{"compound": "TlSbO3", "space_group": "R-3", "system": "neutral Sb interstitial, 30-atom cell, from the pure elements", "method": "TM", "remark": "doubtful: it includes the strain energy of another functional's geometry", "formation energy [eV]": 2.45}
{"compound": "Fe2CrCSn", "space_group": "P4/mmm", "system": "neutral Cr-on-Sn antisite, 30-atom cell, from the pure elements", "method": "HSE06", "remark": "doubtful: it includes the strain energy of another functional's geometry", "formation energy [eV]": 1.98}
{"compound": "LaSeCl", "space_group": "Pnma", "system": "neutral V_La defect, 24-atom host supercell, chemical potentials taken from the elemental phases", "method": "r2SCAN", "formation energy [eV]": 9.05}
{"compound": "cubic GaSb", "system": "neutral Ga_Sb defect, Sb-rich limit, 32-atom supercell", "method": "r2SCAN", "formation energy [eV]": 1.87}
{"compound": "Al₂AsSb", "space_group": "Cm", "system": "neutral V_Al defect (next to 1 Al, 2 As and 4 Sb), 32-atom host supercell, chemical potentials taken from the elemental phases", "method": "PET-MAD-S 1.6 (machine-learned potential)", "formation energy [eV]": 0.40}
{"compound": "Ca₂MgPt₄Si₃", "space_group": "P4̄m2", "system": "neutral V_Si defect (5-fold site), 30-atom host supercell, chemical potentials taken from the elemental phases", "method": "r2SCAN", "formation energy [eV]": 2.07}
{"compound": "K₂BaTa₃O₉", "space_group": "P3̄m1", "system": "neutral V_K defect, 30-atom host supercell, chemical potentials taken from the elemental phases", "method": "r2SCAN+SOC", "formation energy [eV]": 1.83}
{"compound": "Ag₃SbF₁₂", "space_group": "P1̄", "system": "neutral V_F defect (site 6 of 6), 32-atom host supercell, chemical potentials taken from the elemental phases", "method": "PBEsol", "formation energy [eV]": 3.06}
{"compound": "NbOCl₂Br", "space_group": "C2", "system": "neutral V_O defect, 30-atom host supercell, chemical potentials taken from the elemental phases", "method": "GAM", "remark": "doubtful: it includes the strain energy of another functional's geometry", "formation energy [eV]": 4.02}
{"compound": "HfVPd₃Te₁₀", "space_group": "P1", "system": "neutral v_Te defect (site 5 of 10), 30-atom host supercell, chemical potentials taken from the elemental phases", "method": "SevenNet-l3i5 (machine-learned potential)", "formation energy [eV]": 0.81}
{"compound": "TaNb₅C₃", "space_group": "R3", "system": "neutral V_Nb defect (site 3 of 3), 36-atom host supercell, chemical potentials taken from the elemental phases", "method": "HSE06", "remark": "doubtful: it includes the strain energy of another functional's geometry", "formation energy [eV]": 5.78}
{"compound": "Ti₄MnSe₈", "space_group": "I4̄m2", "system": "neutral Hᵢ defect, 26-atom host supercell, chemical potentials taken from the elemental phases", "method": "PBEsol", "formation energy [eV]": 0.24}
{"compound": "Ga₃AlP₃As", "space_group": "Pmm2", "system": "neutral V_As defect, 32-atom host supercell, chemical potentials taken from the elemental phases", "method": "LDA", "remark": "doubtful: it includes the strain energy of another functional's geometry", "formation energy [eV]": 3.41}
{"compound": "CdHgZn₂Te₄", "space_group": "Amm2", "system": "neutral V_Te defect (next to 1 Cd, 1 Hg and 2 Zn), 32-atom host supercell, chemical potentials taken from the elemental phases", "method": "WC", "remark": "doubtful: it includes the strain energy of another functional's geometry", "formation energy [eV]": 3.01}
{"compound": "VNi", "space_group": "P4/nmm", "system": "neutral v_Ni defect, Ni-rich limit, 32-atom supercell", "method": "LDA", "remark": "doubtful: it includes the strain energy of another functional's geometry", "formation energy [eV]": 2.16}
{"compound": "Mo2CoNi", "space_group": "I4/mmm", "system": "neutral Co vacancy, 32-atom cell, from the pure elements", "method": "MACE-MPA-0 (machine-learned potential)", "formation energy [eV]": 2.04}